Computed values

With DFT-HSE06, we obtain for a neutral C-on-N antisite in C3NTi3V (space group R3m, #160) (supercell size: 32 atoms, reference: pure elements) (remark: doubtful: it includes the strain energy of another functional's geometry) a formation energy of 1.56 eV.
Calculations on I6Na2U (space group R-3, #148) with r2SCAN+SOC (remark: doubtful) yield a calculated bandgap energy of 0.00 eV.